Calculated properties

| compound | symmetry | system | functional | remark | surface energy [J m⁻²] |
|---|---|---|---|---|---|
| monoclinic CdAg2SiTeSe3 | Cm | (001) slab | r²SCAN | may be polar | 0.8 |
| Ag2SiS3 | P21/c | (100) surface | r²SCAN | perhaps lowered by a distortion | 0.3 |
| monoclinic V3Hf2N5 | C2/m | (010) slab | r²SCAN | - | 1.6 |
| triclinic InCu15LiB15S32 | P1 | (011) slab | r²SCAN | may be polar | 0.4 |
| BaCuSi | P63/mmc | (10-13) surface | r²SCAN | - | 0.6 |
| rhombohedral Al3IrZr2 | R-3m | (02-21) slab | r²SCAN | - | 1.9 |
| tetragonal PdIr3Si2 | P-4m2 | (001) slab | r²SCAN | - | 2.1 |
| orthorhombic ThYSi2 | Cmcm | (112) slab | r²SCAN | - | 1.3 |